First-principles data

A neutral Vac_Ta center in ZrTaC₂ (C2/m, No. 12) (32-atom supercell) was studied in DFT-PBEsol, where its density of states within about 0.4 eV of the Fermi level equals 0.241 states/eV per atom.